First-principles data

We ran r2SCAN+rVV10 on Y4SiS3 in I4/mmm, tetragonal and found that its magnetization M is 0.00 Bohr magnetons per atom.

We ran r2SCAN on SrMnN2 in P21/c and found that its magnetization M is 0.00 Bohr magnetons per atom.

When Ca16Ge15SiO48 in P-1 is calculated with r2SCANh, the magnetization M is 0.00 Bohr magnetons per atom.

We ran r2SCAN+rVV10 on Na2Pb2S3 in C2/m, monoclinic and found that its magnetization M is 0.00 Bohr magnetons per atom.

We ran LDA on TaRu5 in P-62m, hexagonal and found that its magnetization M is 0.00 Bohr magnetons per atom.

We ran r2SCANh on bytízite (Cu3SbSe3) and found that its magnetization M is 0.00 Bohr magnetons per atom.

We ran r2SCANh on CaLu2ZrN4 in Cmmm, orthorhombic and found that its magnetization M is 0.00 Bohr magnetons per atom.

When AgVI3 in R-3 is calculated with r2SCAN+U+rVV10 (remark: the magnetic order is undecided), the magnetization M is 0.60 Bohr magnetons per atom.

We ran r2SCAN on GdNiSb2 in P4/nmm, tetragonal and found that its magnetization M is 0.00 Bohr magnetons per atom.

When TmMnO3 in Pnma is calculated with r2SCAN+U (remark: 4f moments left out), the magnetization M is 0.80 Bohr magnetons per atom.

We ran r2SCAN on Ca4Pd4Si3 in C2/c, monoclinic and found that its magnetization M is 0.00 Bohr magnetons per atom.

We ran r2SCAN+rVV10 on Ni5Rh6 in P-1, triclinic and found that its magnetization M is 0.73 Bohr magnetons per atom.

When LaCu4Ag in Cmmm, orthorhombic is calculated with r2SCAN, the magnetization M is 0.00 Bohr magnetons per atom.

When NaNi3H6 in C2/m is calculated with r2SCAN, the magnetization M is 0.00 Bohr magnetons per atom.

When Ba3Au3Zn2 in Cmcm, orthorhombic is calculated with PBEsol, the magnetization M is 0.00 Bohr magnetons per atom.

When Ba3Pt7B2 in R-3m is calculated with r2SCAN, the magnetization M is 0.00 Bohr magnetons per atom.

We ran r2SCAN on La4Mg3Ag10 in Cmce and found that its magnetization M is 0.00 Bohr magnetons per atom.

When K4Sn2Si3O12 in R-3c, rhombohedral is calculated with PBE0, the magnetization M is 0.00 Bohr magnetons per atom.

We ran r2SCAN+rVV10 on tetradecafluoropentacene (C22F14) in C2/m, monoclinic and found that its magnetization M is 0.00 Bohr magnetons per atom.

When Ta2NbS6 in P-31m, trigonal is calculated with vdW-DF-cx, the magnetization M is 0.00 Bohr magnetons per atom.

When InGeO2 in R-3m, rhombohedral is calculated with r2SCAN, the magnetization M is 0.00 Bohr magnetons per atom.

When CuSn2 in Fm-3m, cubic is calculated with r2SCAN, the magnetization M is 0.00 Bohr magnetons per atom.

We ran r2SCAN on CuAu-type LiBi and found that its magnetization M is 0.00 Bohr magnetons per atom.

We ran r2SCAN on CrB-type strontium monogermanide and found that its magnetization M is 0.00 Bohr magnetons per atom.

We ran rev-vdW-DF2 on LaTe3 in Cmcm and found that its magnetization M is 0.00 Bohr magnetons per atom.

When ScInS3 in Fddd, orthorhombic is calculated with r2SCAN+rVV10, the magnetization M is 0.00 Bohr magnetons per atom.

When Rb2WF6 in P-3m1 is calculated with r2SCAN+U (remark: the magnetic order is undecided), the magnetization M is 0.22 Bohr magnetons per atom.

When SrBi4O8 in P-1, triclinic is calculated with r2SCAN, the magnetization M is 0.00 Bohr magnetons per atom.

We ran r2SCAN on Ni3IrSi8 in Pm-3m, cubic and found that its magnetization M is 0.00 Bohr magnetons per atom.

When Y5Ga3 in P63/mcm is calculated with r2SCAN, the magnetization M is 0.11 Bohr magnetons per atom.

We ran r2SCAN on LaScCu2Si2 in P-3m1, trigonal and found that its magnetization M is 0.00 Bohr magnetons per atom.

We ran r2SCAN on ZrSnTe in P4/nmm and found that its magnetization M is 0.00 Bohr magnetons per atom.